First-principles data

Crystal, Space group, Functional, Result
tetragonal Pt₅Pd₄Rh, P4/mmm, r²SCAN, Rh 4d partial density of states at the Fermi level per eV per Rh atom 1.55; Pd 4d partial density of states at the Fermi level per eV per Pd atom 1.32; Pt 5d partial density of states at the Fermi level per eV per Pt atom 1.40
CaRu3O12, R3c, r²SCAN, Ca 3d partial density of states at the Fermi level per eV per Ca atom 0.087; Ru 4d partial density of states at the Fermi level per eV per Ru atom 0.95; O 2p partial density of states at the Fermi level per eV per O atom 0.39
Y5AuGa4, P4/mmm, r²SCAN, Y 4d partial density of states at the Fermi level per eV per Y atom 0.54; Au 5d partial density of states at the Fermi level per eV per Au atom 0.14; Ga 4s partial density of states at the Fermi level per eV per Ga atom 0.046; Ga 4p partial density of states at the Fermi level per eV per Ga atom 0.24
monoclinic Al₂GaBa₂, C2/m, r²SCAN, Ba 5d partial density of states at the Fermi level per eV per Ba atom 0.62; Ga 4s partial density of states at the Fermi level per eV per Ga atom 0.005; Ga 4p partial density of states at the Fermi level per eV per Ga atom 0.47; Al 3p partial density of states at the Fermi level per eV per Al atom 0.55
Zr5Mn4Rh, P4/mmm, r²SCAN, Zr 4d partial density of states at the Fermi level per eV per Zr atom 0.79; Mn 3d partial density of states at the Fermi level per eV per Mn atom 0.81; Rh 4d partial density of states at the Fermi level per eV per Rh atom 0.47
orthorhombic LaBaSi, Pnma, r²SCAN, Ba 5d partial density of states at the Fermi level per eV per Ba atom 0.56; La 5d partial density of states at the Fermi level per eV per La atom 0.67; La 4f partial density of states at the Fermi level per eV per La atom 0.058; Si 3p partial density of states at the Fermi level per eV per Si atom 0.13
Ni6PdAl, P4/mmm, r²SCAN, Ni 3d partial density of states at the Fermi level per eV per Ni atom 0.98; Pd 4d partial density of states at the Fermi level per eV per Pd atom 0.69; Al 3p partial density of states at the Fermi level per eV per Al atom 0.20
tetragonal InAg₃Ba₂Ge₄, P4̄m2, r²SCAN, Ba 5d partial density of states at the Fermi level per eV per Ba atom 0.33; Ag 4d partial density of states at the Fermi level per eV per Ag atom 0.094; In 5s partial density of states at the Fermi level per eV per In atom 0.036; In 5p partial density of states at the Fermi level per eV per In atom 0.11; Ge 4s partial density of states at the Fermi level per eV per Ge atom 0.030; Ge 4p partial density of states at the Fermi level per eV per Ge atom 0.52
triclinic C₂₈H₁₈Eu₂N₄O₁₆S₂, P1̄, r2SCAN+rVV10, S 3p partial density of states at the Fermi level per eV per S atom 0.001
trigonal Tc₂HgLaO₈, P3̄m1, r2SCAN+rVV10, La 5d partial density of states at the Fermi level per eV per La atom 0.35; La 4f partial density of states at the Fermi level per eV per La atom 0.080; Hg 5d partial density of states at the Fermi level per eV per Hg atom 0.002; Tc 4d partial density of states at the Fermi level per eV per Tc atom 1.15; O 2p partial density of states at the Fermi level per eV per O atom 0.25
tetragonal Rh₅Ca₂GeSi₂, P4/mbm, r²SCAN, Ca 3d partial density of states at the Fermi level per eV per Ca atom 0.066; Rh 4d partial density of states at the Fermi level per eV per Rh atom 0.28; Ge 4s partial density of states at the Fermi level per eV per Ge atom 0.068; Ge 4p partial density of states at the Fermi level per eV per Ge atom 0.27; Si 3p partial density of states at the Fermi level per eV per Si atom 0.098
Sr4Zn3In, Pmm2, r²SCAN, Sr 4d partial density of states at the Fermi level per eV per Sr atom 0.90; Zn 3d partial density of states at the Fermi level per eV per Zn atom 0.006; In 5s partial density of states at the Fermi level per eV per In atom 0.024; In 5p partial density of states at the Fermi level per eV per In atom 0.98
tetragonal Nb₃Y₂Si₄, P4₁2₁2, r²SCAN, Y 4d partial density of states at the Fermi level per eV per Y atom 0.36; Nb 4d partial density of states at the Fermi level per eV per Nb atom 0.67; Si 3p partial density of states at the Fermi level per eV per Si atom 0.091
tetragonal Al₄Cr, I4/m, r²SCAN, Cr 3d partial density of states at the Fermi level per eV per Cr atom 0.68; Al 3p partial density of states at the Fermi level per eV per Al atom 0.26
monoclinic Al₃Au₂Ba, C2/m, r²SCAN, Ba 5d partial density of states at the Fermi level per eV per Ba atom 0.49; Au 5d partial density of states at the Fermi level per eV per Au atom 0.082; Al 3p partial density of states at the Fermi level per eV per Al atom 0.40
Ti5TaIn2, I4/mmm, r²SCAN, Ti 3d partial density of states at the Fermi level per eV per Ti atom 0.86; Ta 5d partial density of states at the Fermi level per eV per Ta atom 0.55; In 5s partial density of states at the Fermi level per eV per In atom 0.011; In 5p partial density of states at the Fermi level per eV per In atom 0.23